Simulation summary

a-HfO₂ (6.7 F/nm²), surface Hf atom (bonded to 5 O and F, and to F of the adsorbate; 3.2 Å below the adsorbate-free surface's top heavy atom) beside reacted HF (split into F (on Hf) and H (on O)), coverage 0.84 per nm² | PBEsol ΔSCF on r2SCAN+rVV10 geometries (remark: its lab check passed, but had no case like this; one small patch, and a learned potential made the glass; the surface is metastable, as it has a lower form; other products may be lower; less sure for a transition metal in a compound) | ΔBE(Hf 4f7/2) vs. the substrate peak: 0.47 eV